First-principles data

When TaHg₃ (space group #221) is calculated with GGA-PBE, the shear modulus (VRH average) is 39.57 GPa, the VRH Young's modulus is 106.0 GPa, the elastic constant C11 is 146.9 GPa, the elastic constant C12 is 91.78 GPa, the elastic constant C44 is 50.43 GPa and the Poisson's ratio (Hill) is 0.340.